{"compound": "a-Si3N4 with an areal density of 4.3 per nm² for NH2 and 4.3 per nm² for NH", "system": "reaction N-H* + HfCp(NMe2)3 → N-Hf(C5H5)(NMe2)2* + HNMe2 (HfCp(NMe2)3 = (cyclopentadienyl)tris(dimethylamido)hafnium) at a full inhibitor layer of trichloro(propyl)silane (bound by Si(nPr)Cl3 + H* → SiC3H7Cl2* + HCl; 2.6 per nm²), less one molecule per cell,, 1.16 nm² slab cell, gas phase at 10 Pa", "method": "transition-state theory on HSE06-D3(BJ)//r2SCAN+rVV10", "remark": "not checked against measurements; its edge-sharing tetrahedra may be unusually reactive; one patch of a glass that a learned potential made; the slab has a lower form; with estimated vibrations", "Arrhenius activation energy of the reaction from the adsorbed state (250 °C) [eV]": 1.78, "log10 of the rate constant of the reaction from the adsorbed state in s⁻¹ (250 °C)": -8.8, "log10 of the reverse rate constant in s⁻¹ (250 °C)": 10.4, "log10 of the reaction probability per collision (250 °C)": -21.4}
{"compound": "a-SiO2 surface terminated by 4.1 Si-CH3 nm⁻²", "system": "reaction MoOCl4 → MoOCl4* (with its Mo=O added across a bond of the surface's Si, which opens), 1.45 nm² slab cell, gas phase at 10 Pa", "method": "transition-state theory on HSE06-D3(BJ)//r2SCAN+rVV10", "remark": "r2SCAN+rVV10 missed its lab check on sticking probabilities; an unconfirmed saddle; may include the release of crowding strain; one patch of a glass that a learned potential made; the slab may have a lower form; with estimated vibrations", "Arrhenius activation energy of the reaction from the adsorbed state (250 °C) [eV]": 1.48, "log10 of the rate constant of the reaction from the adsorbed state in s⁻¹ (250 °C)": -1.6, "log10 of the reverse rate constant in s⁻¹ (250 °C)": 8.3, "log10 of the forward rate per site in s⁻¹, ignoring the reverse reaction (250 °C)": -7.4}
{"compound": "bare Ru(0001)", "system": "reaction Hf(OtBu)4 → C16H35HfO4* + H* (by C-H scission; Hf(OtBu)4 = tetrakis(tert-butoxo)hafnium) at a full inhibitor layer of 3-hexyne (bound by hexyne → C6H9* + ½ H2; 3.2 per nm²), 1.57 nm² cell, gas at 10 Pa", "method": "transition-state theory on r2SCAN+rVV10", "remark": "not checked against measurements; an unconfirmed saddle; the inhibitors move aside, over an unknown barrier; with estimated vibrations", "Arrhenius activation energy of the reaction from the adsorbed state (250 °C) [eV]": 2.16, "log10 of the prefactor of the reaction from the adsorbed state in s⁻¹ (250 °C)": 11.4, "log10 of the rate constant of the reaction from the adsorbed state in s⁻¹ (250 °C)": -9.4, "log10 of the reverse rate constant in s⁻¹ (250 °C)": 4.0, "log10 of the reaction probability per collision (250 °C)": -21.5}